Simulation summary

| Crystal | Symmetry | Case | Theory | Remark | Result |
|---|---|---|---|---|---|
| ordered CdSnP0.5Sb1.5 | C2, No. 5 | Bi substituting for Cd, 12.5% Bi | r2SCAN | - | unit-cell parameter a 14.06 Å; unit-cell parameter b 6.515 Å; lattice parameter c 6.417 Å; average distance from the dopant site to its 4 nearest neighbors 2.988 Å; ΔV/V (per-atom volumes) 2.361 % |
| SmCsSe2 | R-3m | - | PBEsol | - | density of states N(E) averaged over approximately E_F ± 0.4 eV 1.886 states/eV per atom; spin polarization near the Fermi level 97.93 %; largest single-site spin moment (m_max) 5.210 μ_B |
| Y2Ir3AuSi4 | C222 | neutral Au vacancy, 40-atom cell, from the pure elements | r2SCAN | - | formation energy E_f 0.6 eV |
| ordered Mg0.625Zn0.375O | P2/m, No. 10 | Ca substituting for Mg (site 2 of 3), 1 in 10 | HSE06 | doubtful: it includes the strain energy of another functional's geometry | substitution energy E_sub 0.5 eV |
| HgPb2F6 | Immm, No. 71 | - | HISS+SOC | doubtful | hole eff. mass (directional harmonic avg.) 4.182 m_0 |
| L12 CuAu3 | - | Al substituting for Au, 1 in 24 | HSE06 | - | density of states N(E) averaged over approximately E_F ± 0.4 eV 0.254 states/eV per atom |
| ZrSn2SSe5 | Cm | - | rVV10 | - | density of states N(E) averaged over approximately E_F ± 0.4 eV 0.258 states/eV per atom; arithmetic mean of the Voigt and Reuss shear moduli 15.20 GPa; isotropic Young's modulus in the Voigt–Reuss–Hill (VRH) scheme 39.44 GPa; Hill-averaged Poisson ratio 0.298 |
| VHfS2Se2 | C2/m, No. 12 | - | r²SCAN+D3(BJ) | - | density of states N(E) averaged over approximately E_F ± 0.2 eV 0.345 states/eV per atom; spin polarization near the Fermi level 73.78 %; largest single-site spin moment (m_max) 1.419 μ_B |